Simulation summary

Task: estimate the PBEsol result for CuAgTi3TeP6O24 (#146) (remark: doubtful: the cell and its end members may not have kept one structure).
Answer: energy of mixing from Cu2Ti3TeP6O24 and Ag2Ti3TeP6O24 in the R3 structure 5.581 meV/atom